Ga5AlP6 in #156; DFT-PBEsol; lattice constant a 3.849 Å; lattice constant c 18.84 Å; density 3.857 g/cm³; mean distance to the nearest neighbour 2.355 Å; shortest distance from Al to its first shell of neighbours 2.359 Å; longest distance from Al to its first shell of neighbours 2.365 Å
In3AlNSb3 in #25, +0.5% equibiaxial strain in (001); DFT-PBE; lattice constant a 4.326 Å; lattice constant b 4.378 Å; lattice constant c 12.20 Å; density 5.395 g/cm³; mean distance to the nearest neighbour 2.590 Å; shortest distance from In to its first shell of neighbours 2.366 Å
Sc2AlInN4 in #74; DFT-PBEsol; lattice constant a 6.300 Å; lattice constant b 8.807 Å; lattice constant c 6.274 Å; density 5.491 g/cm³; mean distance to the nearest neighbour 2.167 Å; shortest distance from N to its first shell of neighbours 2.126 Å
Al2Se3 in P61, at 2 GPa; DFT (LDA); lattice constant a 6.640 Å; lattice constant c 17.56 Å; density 4.324 g/cm³; mean distance to the nearest neighbour 2.368 Å [experimental value: Al2Se3 (α) at ambient pressure: density = 3.91 g/cm³]